Relaxed structures from a DFT study of the C vacancy at the perfect screw dislocation in SiC (F-43m)

They can include metastable forms and reference structures, such as a clean host or a free molecule. Learned potentials proposed many of the starting structures, and made any amorphous part.

The defect in the dipole's cell (C287Si288, charge +1, net moment 1 μB), relaxed in r2SCAN:
575
Lattice="16.3671 -15.1168 1.5399 15.8743 15.1168 -1.5401 0 0 12.3218" pbc="T T T"
Si 23.154 7.87 -0.748
C 10.635 7.201 -0.583
C 21.363 7.267 -0.595
Si 10.64 5.311 -0.527
Si 12.419 7.836 -0.472
Si 19.551 10.424 -0.461
C 14.236 4.709 -0.385
C 19.586 4.752 -0.441
Si 16.011 5.357 -0.378
C 16 7.244 -0.413
Si 17.779 7.89 -0.441
C 12.412 9.724 -0.447
C 17.769 9.779 -0.399
Si 14.19 10.368 -0.371
Si 14.265 2.822 -0.274
C 14.166 12.255 -0.26
Si 15.933 12.911 -0.225
C 10.925 -0.391 0.048
Si 26.04 0.271 0.005
Si 31.33 0.308 0.013
C 15.871 14.797 -0.031
Si 4.42 0.367 0.068
Si 23.04 0.478 0.067
C 19.771 -2.811 0.312
Si 10.878 -2.28 0.295
C 4.372 2.248 0.297
Si 27.692 2.797 0.338
Si 21.541 -2.159 0.375
C 25.915 2.14 0.444
C 9.128 -2.99 0.523
Si 6.146 2.866 0.502
Si 9.095 -4.818 0.601
C 6.142 4.753 0.581
C 23.4 -5.347 0.664
Si 24.063 5.354 0.7
C 24.066 7.236 0.74
C 7.285 -5.364 0.841
Si 7.936 5.336 0.812
C 7.941 7.226 0.766
Si 25.19 -4.755 0.91
C 22.259 4.795 0.927
Si 9.737 7.82 0.922
C 25.187 -2.864 0.99
Si 22.25 2.945 1.017
Si 20.464 7.905 0.985
C 20.46 9.796 1.033
Si 5.421 -2.137 1.144
C 8.271 -0.461 1.121
C 9.806 2.145 1.073
C 11.551 4.687 1.06
Si 13.331 5.328 1.129
Si 18.686 5.381 1.109
C 13.32 7.216 1.088
C 18.681 7.268 1.082
Si 15.099 7.861 1.127
Si 11.519 10.338 1.086
C 3.648 -2.801 1.201
Si 26.963 -2.254 1.217
C 20.496 2.251 1.222
Si 11.576 2.797 1.174
C 16.911 4.735 1.171
C 15.087 9.749 1.163
Si 16.864 10.397 1.167
C 15.168 2.194 1.305
Si 16.933 2.849 1.281
C 16.833 12.284 1.281
C 26.911 -0.374 1.509
C 18.749 -0.293 1.541
Si 1.748 0.339 1.548
Si 9.949 0.266 1.461
Si 15.229 0.308 1.509
Si 20.477 0.362 1.466
C 5.315 -0.258 1.576
C 13.477 -0.35 1.555
Si 28.679 0.284 1.567
C 15.405 -12.923 1.748
Si 13.52 -2.235 1.746
Si 17.174 -12.268 1.771
C 17.083 -2.834 1.767
Si 18.845 -2.177 1.783
C 28.609 2.167 1.816
Si 3.474 2.873 1.839
C 17.153 -10.381 1.877
Si 13.578 -9.789 1.918
Si 18.929 -9.736 1.939
Si 15.346 -7.256 1.919
C 15.336 -5.37 1.882
Si 17.11 -4.721 1.88
C 11.756 -2.887 1.851
C 11.796 -10.433 1.985
C 13.568 -7.903 1.955
C 18.925 -7.847 1.965
C 20.705 -5.318 2.014
Si 11.765 -4.771 1.957
C 22.506 -2.788 2.042
Si 8.181 -2.249 2.009
Si 9.986 -7.283 2.122
Si 20.707 -7.21 2.062
C 9.987 -5.405 2.121
Si 22.495 -4.698 2.14
Si 6.996 0.443 2.106
C 7.052 2.307 2.095
Si 24.987 2.822 2.114
C 24.981 4.705 2.169
Si 23.156 7.884 2.334
Si 6.378 -4.695 2.444
C 8.858 4.695 2.426
C 26.11 -5.423 2.459
C 6.385 -2.794 2.539
Si 24.305 -2.255 2.55
C 23.178 2.336 2.514
Si 8.859 2.803 2.493
Si 21.359 5.404 2.507
C 10.638 7.199 2.507
C 21.363 7.282 2.495
Si 23.074 0.479 2.562
C 19.583 4.763 2.645
Si 10.645 5.311 2.558
Si 12.421 7.833 2.612
Si 17.778 7.888 2.64
C 12.413 9.72 2.641
Si 19.549 10.418 2.62
C 27.882 -2.894 2.736
C 14.232 4.704 2.696
Si 16.009 5.354 2.703
C 15.999 7.241 2.668
C 17.768 9.775 2.68
Si 14.19 10.367 2.714
Si 2.726 -2.177 2.806
Si 29.644 -2.237 2.843
C 12.483 2.162 2.78
C 17.831 2.226 2.844
Si 14.258 2.815 2.809
Si 19.593 2.881 2.757
C 14.164 12.255 2.829
Si 15.931 12.911 2.862
C 29.608 -0.351 3.048
C 21.419 -0.256 3.041
Si 12.538 0.28 3.045
Si 17.868 0.341 3.046
C 10.735 -0.374 3.134
C 2.625 -0.294 3.057
C 16.127 -0.321 3.08
Si 26.081 0.273 3.139
Si 31.353 0.309 3.087
Si 4.362 0.358 3.141
C 15.866 14.797 3.064
C 18.073 -12.892 3.289
Si 14.507 -12.296 3.325
C 14.42 -2.865 3.303
Si 16.18 -2.207 3.271
C 14.48 -10.409 3.433
Si 16.256 -9.76 3.427
C 18.015 -5.339 3.447
Si 14.439 -4.75 3.413
C 19.768 -2.801 3.387
Si 10.836 -2.25 3.376
Si 21.536 -2.14 3.441
C 24.395 -0.459 3.441
C 4.369 2.249 3.378
Si 27.704 2.802 3.418
C 19.826 -10.359 3.487
C 16.246 -7.873 3.459
Si 12.672 -7.281 3.513
Si 18.024 -7.228 3.488
C 12.667 -5.398 3.483
Si 19.793 -4.694 3.506
C 25.932 2.148 3.525
Si 10.897 -9.799 3.572
Si 21.606 -9.73 3.626
C 10.891 -7.921 3.617
C 21.606 -7.847 3.634
C 9.047 -2.818 3.599
Si 6.135 2.921 3.593
C 23.404 -5.366 3.739
Si 9.066 -4.74 3.679
C 6.137 4.782 3.668
Si 23.397 -7.253 3.79
Si 24.059 5.349 3.778
C 7.942 7.229 3.848
C 24.063 7.234 3.818
C 7.28 -5.343 3.923
Si 7.94 5.341 3.894
Si 25.215 -4.826 3.968
C 25.249 -2.995 4.033
C 22.262 4.766 4.013
Si 9.737 7.819 4.015
Si 22.261 2.889 4.098
C 11.546 4.676 4.145
Si 20.459 7.906 4.071
C 20.453 9.79 4.118
Si 5.422 -2.158 4.223
C 9.786 2.118 4.176
Si 13.329 5.322 4.212
Si 18.684 5.383 4.194
C 13.319 7.211 4.171
C 18.678 7.268 4.165
Si 15.1 7.859 4.209
C 15.089 9.747 4.245
Si 11.518 10.334 4.175
Si 16.867 10.397 4.248
C 3.647 -2.811 4.28
Si 26.999 -2.283 4.284
C 20.494 2.252 4.301
Si 11.567 2.781 4.265
C 16.91 4.736 4.254
C 15.168 2.194 4.385
Si 16.932 2.85 4.364
C 16.838 12.285 4.362
Si 20.523 0.373 4.537
C 13.476 -0.352 4.607
C 27.044 -0.395 4.552
C 5.256 -0.292 4.634
C 18.774 -0.287 4.618
Si 1.749 0.338 4.644
Si 15.226 0.307 4.577
Si 28.74 0.279 4.634
Si 6.978 0.416 4.622
Si 9.903 0.242 4.72
C 15.413 -12.922 4.828
C 17.085 -2.831 4.849
Si 13.516 -2.238 4.816
Si 17.179 -12.267 4.851
C 11.752 -2.893 4.909
Si 18.847 -2.172 4.861
C 28.623 2.163 4.892
Si 3.473 2.873 4.924
C 17.155 -10.381 4.958
Si 13.581 -9.786 4.999
Si 18.93 -9.737 5.019
C 13.57 -7.901 5.037
C 18.923 -7.851 5.045
Si 15.348 -7.255 5
C 15.337 -5.368 4.964
Si 11.763 -4.775 5.026
Si 17.111 -4.719 4.961
C 11.801 -10.43 5.068
Si 20.703 -7.22 5.138
C 20.697 -5.332 5.089
C 22.482 -2.828 5.094
C 24.383 -0.477 5.118
Si 9.984 -7.284 5.184
C 9.983 -5.406 5.171
Si 22.482 -4.72 5.205
C 7.042 2.24 5.154
Si 24.966 2.804 5.176
C 24.971 4.695 5.245
Si 8.175 -2.3 5.267
Si 24.285 -2.31 5.429
Si 23.153 7.873 5.415
Si 6.367 -4.708 5.534
C 8.848 4.692 5.506
C 26.106 -5.418 5.557
C 6.367 -2.821 5.642
C 8.264 -0.47 5.607
C 23.168 2.24 5.586
Si 8.839 2.796 5.572
Si 10.641 5.307 5.641
Si 21.361 5.394 5.582
C 10.637 7.195 5.59
C 21.362 7.273 5.575
C 19.584 4.759 5.728
Si 12.422 7.83 5.695
Si 17.779 7.891 5.722
C 12.415 9.717 5.723
Si 19.551 10.424 5.702
C 27.87 -2.898 5.833
Si 19.599 2.876 5.838
C 14.236 4.709 5.779
Si 16.011 5.357 5.785
C 16 7.244 5.75
C 17.77 9.779 5.763
Si 14.192 10.364 5.795
Si 2.732 -2.171 5.888
Si 29.636 -2.241 5.934
C 12.501 2.165 5.863
C 17.835 2.225 5.928
Si 14.265 2.822 5.89
C 14.166 12.251 5.909
Si 15.933 12.909 5.941
Si 26.012 0.242 6.022
C 2.656 -0.287 6.145
C 21.383 -0.294 6.117
Si 12.62 0.28 6.125
Si 17.88 0.341 6.125
Si 23.095 0.417 6.077
C 15.869 14.794 6.141
C 10.925 -0.391 6.21
C 29.581 -0.356 6.157
C 16.124 -0.319 6.163
Si 31.337 0.306 6.185
Si 4.42 0.368 6.231
C 18.073 -12.892 6.373
Si 14.513 -12.294 6.404
C 14.414 -2.86 6.384
Si 16.179 -2.205 6.353
C 14.483 -10.409 6.513
Si 16.258 -9.76 6.507
C 16.247 -7.874 6.54
C 18.015 -5.342 6.527
Si 14.436 -4.747 6.494
C 19.766 -2.814 6.465
Si 10.878 -2.279 6.457
Si 21.526 -2.162 6.499
C 4.372 2.249 6.459
Si 27.689 2.784 6.482
C 19.827 -10.357 6.569
Si 10.889 -9.8 6.649
Si 12.667 -7.279 6.593
Si 18.024 -7.23 6.568
C 12.659 -5.393 6.564
Si 19.79 -4.702 6.583
C 25.907 2.117 6.574
Si 21.605 -9.724 6.716
C 10.882 -7.911 6.697
C 21.606 -7.84 6.718
C 9.129 -2.989 6.685
Si 6.147 2.868 6.664
C 6.142 4.756 6.742
C 23.397 -5.353 6.816
Si 9.095 -4.816 6.763
Si 23.399 -7.249 6.871
Si 24.064 5.349 6.855
C 7.94 7.234 6.928
C 24.066 7.232 6.9
C 7.284 -5.362 7.003
Si 25.187 -4.777 7.037
Si 7.937 5.34 6.974
C 25.172 -2.853 7.073
C 22.27 4.765 7.088
Si 9.732 7.835 7.085
C 9.805 2.146 7.235
Si 22.274 2.898 7.161
C 11.551 4.687 7.225
C 18.68 7.269 7.246
Si 20.464 7.905 7.151
C 20.46 9.796 7.197
Si 11.515 10.347 7.247
Si 5.422 -2.137 7.306
C 8.271 -0.461 7.282
Si 11.576 2.797 7.338
C 16.911 4.736 7.335
Si 13.331 5.327 7.292
Si 18.686 5.383 7.275
C 13.321 7.216 7.253
Si 15.1 7.86 7.29
C 15.088 9.747 7.326
Si 16.865 10.396 7.329
C 3.649 -2.8 7.363
Si 26.957 -2.261 7.359
C 20.511 2.244 7.382
Si 16.934 2.85 7.446
C 16.834 12.283 7.444
C 15.169 2.195 7.468
C 26.815 -0.388 7.623
Si 9.948 0.267 7.623
Si 20.531 0.359 7.629
C 5.316 -0.257 7.739
C 13.478 -0.349 7.72
C 18.787 -0.293 7.713
Si 1.746 0.338 7.714
Si 15.23 0.309 7.676
Si 28.641 0.278 7.715
C 15.407 -12.924 7.912
Si 17.176 -12.268 7.934
C 17.091 -2.832 7.929
Si 13.521 -2.235 7.909
Si 18.857 -2.178 7.947
C 17.153 -10.381 8.039
C 15.338 -5.37 8.043
Si 17.112 -4.72 8.041
C 11.757 -2.887 8.013
C 28.592 2.158 7.972
Si 3.474 2.874 8.002
C 11.793 -10.442 8.142
Si 13.576 -9.793 8.076
Si 18.93 -9.736 8.1
C 13.567 -7.906 8.115
C 18.924 -7.847 8.126
Si 15.346 -7.257 8.079
Si 11.765 -4.772 8.119
Si 20.706 -7.215 8.222
C 20.702 -5.32 8.172
C 22.482 -2.802 8.185
Si 8.181 -2.249 8.171
Si 24.987 2.818 8.244
Si 9.985 -7.284 8.282
C 9.986 -5.407 8.282
Si 22.491 -4.726 8.296
Si 6.997 0.445 8.267
C 7.053 2.31 8.257
C 24.982 4.698 8.322
Si 23.279 0.334 8.542
Si 23.157 7.877 8.495
C 26.094 -5.385 8.618
Si 6.378 -4.696 8.606
Si 24.262 -2.338 8.564
C 23.222 2.24 8.65
C 8.857 4.701 8.587
C 6.386 -2.794 8.7
Si 8.859 2.806 8.654
Si 10.643 5.319 8.719
Si 21.368 5.384 8.663
C 10.633 7.215 8.666
C 21.366 7.269 8.654
C 19.587 4.755 8.805
C 15.999 7.241 8.83
Si 12.42 7.84 8.773
Si 17.778 7.888 8.802
C 12.408 9.729 8.8
C 17.768 9.775 8.842
Si 19.549 10.418 8.781
C 27.859 -2.882 8.895
C 12.483 2.162 8.941
Si 19.604 2.873 8.915
C 14.232 4.704 8.858
Si 16.009 5.354 8.865
Si 14.188 10.37 8.873
Si 2.727 -2.177 8.969
Si 29.632 -2.237 9.004
C 17.839 2.224 9.005
Si 14.257 2.816 8.97
C 14.158 12.257 8.986
Si 15.928 12.911 9.02
C 29.563 -0.352 9.208
C 2.626 -0.294 9.22
C 16.139 -0.32 9.241
C 21.548 -0.28 9.198
Si 12.537 0.28 9.207
Si 17.887 0.339 9.209
Si 31.331 0.307 9.249
C 15.858 14.796 9.219
C 10.733 -0.375 9.295
Si 25.996 0.294 9.263
Si 4.363 0.359 9.302
Si 16.187 -2.206 9.434
C 18.072 -12.892 9.452
Si 14.499 -12.302 9.483
C 14.424 -2.865 9.464
C 19.784 -2.803 9.55
Si 10.836 -2.251 9.537
C 4.37 2.25 9.54
C 14.474 -10.415 9.593
C 19.827 -10.357 9.648
Si 16.253 -9.763 9.588
C 16.245 -7.875 9.62
C 12.668 -5.4 9.644
C 18.018 -5.338 9.608
Si 14.441 -4.75 9.575
Si 21.557 -2.153 9.623
Si 27.695 2.791 9.576
Si 10.896 -9.805 9.727
Si 12.671 -7.284 9.673
Si 18.024 -7.228 9.65
Si 19.797 -4.696 9.672
C 25.896 2.147 9.681
Si 21.607 -9.727 9.788
C 10.891 -7.925 9.777
C 21.608 -7.841 9.796
Si 9.066 -4.743 9.84
C 9.047 -2.82 9.76
Si 6.136 2.924 9.754
C 6.138 4.786 9.829
C 23.399 -5.348 9.901
Si 24.062 5.337 9.936
Si 23.399 -7.244 9.954
C 7.941 7.24 10.009
C 24.064 7.225 9.977
C 7.28 -5.347 10.084
Si 25.19 -4.763 10.117
Si 7.94 5.348 10.055
C 25.186 -2.85 10.158
Si 22.284 2.839 10.245
C 22.275 4.73 10.159
Si 9.729 7.848 10.168
Si 20.46 7.902 10.227
C 9.786 2.119 10.336
C 11.545 4.678 10.303
C 13.319 7.214 10.329
C 18.679 7.265 10.325
C 20.454 9.787 10.277
Si 11.511 10.355 10.33
C 3.648 -2.811 10.441
Si 5.423 -2.159 10.383
Si 26.974 -2.247 10.439
Si 11.566 2.783 10.424
C 16.91 4.735 10.413
Si 13.328 5.324 10.371
Si 18.685 5.379 10.352
Si 15.099 7.86 10.368
C 15.088 9.749 10.403
Si 16.866 10.398 10.407
C 15.168 2.194 10.544
C 20.51 2.235 10.452
Si 16.934 2.849 10.521
C 16.837 12.286 10.52
C 26.93 -0.37 10.71
Si 15.227 0.306 10.733
Si 20.58 0.362 10.687
C 13.476 -0.353 10.765
C 5.258 -0.292 10.795
C 18.808 -0.29 10.769
Si 1.745 0.338 10.802
Si 28.687 0.286 10.788
Si 6.979 0.417 10.783
Si 9.902 0.242 10.88
C 15.402 -12.925 10.989
Si 17.173 -12.269 11.012
C 17.094 -2.831 11.01
Si 13.517 -2.239 10.976
Si 18.861 -2.173 11.026
C 17.152 -10.383 11.119
C 15.339 -5.369 11.125
Si 17.114 -4.719 11.123
C 11.752 -2.894 11.069
C 28.604 2.164 11.055
Si 3.472 2.873 11.084
C 11.791 -10.439 11.228
Si 13.576 -9.792 11.16
Si 18.929 -9.737 11.181
C 13.567 -7.905 11.198
C 18.924 -7.85 11.206
Si 15.347 -7.257 11.161
Si 11.763 -4.777 11.186
Si 9.983 -7.289 11.345
Si 20.705 -7.216 11.303
C 9.983 -5.41 11.331
C 20.702 -5.327 11.254
C 22.491 -2.812 11.276
C 7.042 2.241 11.315
Si 22.486 -4.706 11.383
Si 8.175 -2.3 11.428
Si 24.955 2.801 11.367
C 24.971 4.691 11.411
C 26.088 -5.368 11.707
Si 6.367 -4.71 11.694
Si 24.279 -2.263 11.685
Si 8.839 2.798 11.731
C 8.848 4.693 11.664
Si 21.363 5.388 11.731
C 6.367 -2.822 11.802
C 8.264 -0.47 11.768
C 23.16 2.255 11.783
C 24.432 -0.478 11.925
C 27.855 -2.876 11.982
Si 2.732 -2.171 12.047
C 12.501 2.165 12.021
Si 19.601 2.869 11.989
Si 29.628 -2.233 12.088
C 17.835 2.222 12.081
C 2.656 -0.287 12.302
C 16.123 -0.32 12.313
C 21.372 -0.295 12.3
C 29.566 -0.349 12.299
Si 12.62 0.28 12.283
Si 17.881 0.337 12.271
C 18.07 -12.892 12.532
C 14.413 -2.86 12.543
Si 16.179 -2.206 12.51
Si 14.504 -12.297 12.566
C 14.478 -10.412 12.674
C 19.826 -10.357 12.73
Si 16.255 -9.762 12.668
C 16.246 -7.875 12.701
Si 18.024 -7.229 12.73
C 12.659 -5.394 12.724
C 18.016 -5.342 12.689
Si 14.435 -4.748 12.655
Si 10.887 -9.802 12.814
Si 12.666 -7.28 12.755
Si 19.793 -4.699 12.751
Si 21.605 -9.722 12.878
C 10.881 -7.913 12.858
C 21.607 -7.839 12.88
Si 23.399 -7.24 13.037
